Computed values

compound; case; method; remark; binding constant expressed as log10 K at 25 °C
reaction [Fe(H2O)6]²⁺ + C2H7NO ⇌ [Fe(C2H7NO)(H2O)4]²⁺ + 2 H2O in aqueous solution; ligand, in any protonation state: ethanolamine; r2SCAN-D4/SMD//B3LYP-D4 with 12 explicit outer waters; "the same calculation in ωB97M-V/SMD missed its lab check; the method's mean absolute error on like measurements is 1.9 log units"; 5.4